PBE0-D3(BJ) gives the gas-phase reaction In(NHtBu)3 → In(NHtBu)2 + NHtBu an In-N bond distance to the departing ligand in the reactant complex of 2.037 angstrom, a total Mayer-Wiberg bond order to the leaving ligand of 0.89, a k_rel (relaxed force constant) of the bond undergoing dissociation of 234 N/m, a Bader charge of the leaving ligand in the reactant of -0.53 e and a vertical bond dissociation energy, electronic energy only of 284 kJ/mol.